Compound & Symmetry & Functional & D$_{calc}$ [g/cm^3] & Decomposition energy ΔE$_d$ (compound minus competing phases) [meV per atom] & Energy of cohesion [eV/atom] \\
\hline
Li2ThTe3 & C2/m & r²SCAN+rVV10 & 5.92 & 6 & 4.12 \\
BaHfN$_2$ & P4/nmm & DFT-r2SCAN & 7.96 & -115 & 6.09 \\